Calculated properties

HSE06 predicts that Mg2Hg2Se3Te [P3m1] ((0001)-plane biaxial strain: +2%) has a calculated band gap of 0.8 eV. r2SCAN+D4 gives InGaSSe [Cm] ((001)-plane biaxial strain: -2.25%) a calculated band gap of 1.7 eV. HSE06+D3(BJ) predicts that GeSnS3Te [P3m1] ((0001)-plane biaxial strain: -1%) has a calculated band gap of 0.0 eV. As measured, Si0.8Ge0.2 (alloy, amorphous) has an optical gap of 1.62 eV (film, hydrogenated (a-Si1-xGex:H), glow discharge). LDA predicts that GeSi4 [I-4m2] (under 0.5 GPa) has a calculated band gap of 0.4 eV. HSE06 predicts that Na2CuAg3Cl6 [C2] has a calculated band gap of 2.8 eV. MS0 predicts that HgCd3Se2Te2 [Amm2] (on the lattice of PbCd3Se2Te2) has a calculated band gap of 0.3 eV. When unstrained TaB (Cmcm) is measured, the band gap is 0 eV (a metal, no gap). TM gives CrB-type tantalum monoboride (+1.6% equibiaxial strain in (001), other strain components zero) a calculated band gap of 0.0 eV. SCAN0 gives LiScAuGa [F-43m] (on the lattice of LiScAuAl) a calculated band gap of 1.4 eV.